{"formula": "tetragonal Ba₂CoPdN", "sg": "P4/mmm, #123", "xc": "r²SCAN", "lattice constant a [Å]": 5.725, "lattice constant c [Å]": 3.493, "density [g/cm³]": 6.584, "mean distance to the nearest neighbour [Å]": 2.514, "mean distance from Ba to its 2 nearest neighbours [Å]": 2.863}
{"formula": "Ba3Mg2Cu2As4", "sg": "P-3m1", "xc": "HSE06", "volume [Å³ per atom]": 26.1}
{"formula": "orthorhombic Ga₃GeSe₂", "sg": "Immm, #71", "xc": "r²SCAN", "elastic Debye temperature [K]": 319.6}
{"formula": "tetragonal MgZr₄Cu", "sg": "P4/mmm, #123", "xc": "HSE06", "density of states within about 0.4 eV of the Fermi level [states/eV per atom]": 0.552}
{"formula": "tetragonal ZrAlSe", "sg": "P4/nmm, #129", "xc": "HISS", "density of states within about 0.2 eV of the Fermi level [states/eV per atom]": 0.251}
{"formula": "rhombohedral FeAuF₆", "sg": "R3̄, #148", "xc": "N12-SX", "net moment [μB per atom]": 0.38}
{"formula": "triclinic AgSnF₆", "sg": "P1̄, #2", "case": "biaxial ε∥ = +3%, (001) plane", "xc": "PET-OMAD-S (machine-learned potential)", "remark": "without LO-TO splitting", "top optical phonon [cm⁻¹]": 580}
{"formula": "orthorhombic TiTaRuAl", "sg": "Pmmm, #47", "xc": "HSE06", "energy of formation [eV per atom]": -0.44}